DFT results

With scalar-relativistic PBE0, we obtain for an isolated pair of neutral Nb and Sb atoms (lowest electronic state found, relative to the separate atoms) (remark: not checked against measurements) an energy relative to the separated atoms at R = 0.8 Å of 602.3 eV, an energy relative to the separated atoms at R = 0.9 Å of 374.7 eV, an energy relative to the separated atoms at R = 1 Å of 243.5 eV, an energy relative to the separated atoms at R = 1.1 Å of 162.5 eV, an energy relative to the separated atoms at R = 1.2 Å of 109.6 eV and an energy relative to the separated atoms at R = 1.3 Å of 74.08 eV.